Compound  Space group  System  Theory  Remark  Result
WInO4  Cmmm  +1% biaxial strain in the (001) plane  DFT-HSE06  -  mean atomic volume 12 Å³/atom
CsBiN  C2/m, monoclinic  -  PET-OMAD-S (machine-learned potential)  -  mean atomic volume 38 Å³/atom
TiWRu2  Cmcm  -  WC  -  electronic density of states near the Fermi level (within about 0.2 eV) 0.956 states/eV per atom
HgSc2Se2Te2  C2  -  DFT-r2SCAN  without LO-TO splitting  highest phonon wavenumber at q = 0 (without LO–TO splitting) 280 cm⁻¹
Bi$_{2}$WO$_{6}$ (bismuth tungstate)  Aea2, orthorhombic  -  DFT-PBEsol  doubtful: two programs disagree under PBEsol  calculated minimum direct band gap 1.966 eV
BaAl$_{2}$O$_{4}$ (barium aluminate)  P6$_{3}$22, hexagonal  uniaxial strain ∥ [0001]: -1.5%  DFT-r2SCAN  -  strain energy per atom 2.315 meV/atom; applied uniaxial stress (σ > 0 for tension) -3.098 GPa
SrGaB$_{2}$O$_{6}$  R$\bar{3}$, rhombohedral  -1% biaxial strain parallel to (0001)  DFT-r2SCAN  -  lowest optical phonon frequency at Γ (imaginary shown as negative) 124.3 cm⁻¹
PdNi$_{2}$Al  P4/mmm, tetragonal  at 7.5 GPa  r2SCAN+SOC  -  calculated band gap 0.0 eV
Cd$_{4}$ZnS$_{2}$Te$_{3}$  R3m, rhombohedral  -  PET-MAD-S 1.6 (machine-learned potential)  -  shear modulus (VRH average) 16.63 GPa; VRH-averaged elastic modulus E 44.53 GPa; elastic tensor component C$_{11}$ 71.82 GPa; elastic tensor component C$_{12}$ 33.06 GPa; elastic tensor component C$_{13}$ 31.52 GPa; elastic tensor component C$_{33}$ 79.57 GPa
RbK4CuO2Se  P4/mmm  -  DFT-r2SCAN  -  electron effective mass 0.71 m₀
TiTaAlN  P-6m2  -  DFT-r2SCAN  -  a 2.988 Å; lattice parameter c 13.90 Å; crystallographic density D$_{x}$ 8.338 g/cm3; average nearest-neighbor distance ⟨d$_{NN}$⟩ 2.287 Å
Sc$_{3}$Ti$_{3}$Ru$_{2}$Al$_{4}$  I4/mmm, tetragonal  -  PET-MAD-S 1.6 (machine-learned potential)  -  lowest optical phonon frequency at Γ (imaginary shown as negative) 110.6 cm⁻¹
Mg$_{2}$Sc$_{2}$MoWO$_{8}$  C2/m, monoclinic  at 15 GPa  DFT-PBEsol  not the ground state  mean atomic volume 11 Å³/atom
Nb$_{2}$MoAl  P4$_{2}$/mmc, tetragonal  -  DFT (LDA)  -  formation enthalpy -0.2 eV/atom
BaSrZnTeO6  Cm  -  DFT-r2SCAN  doubtful: the cell and its end members may not have kept one structure  mixing energy relative to Sr$_{2}$ZnTeO$_{6}$ and Ba$_{2}$ZnTeO$_{6}$ in the C2/m structure 12.20 meV/atom
HfTaW2C4  Cmmm  on the lattice of HfTaNb2C4  DFT-r2SCAN  -  average nearest-neighbor distance ⟨d$_{NN}$⟩ 2.241 Å; average nearest-neighbor distance at the 6-coordinate W site 2.256 Å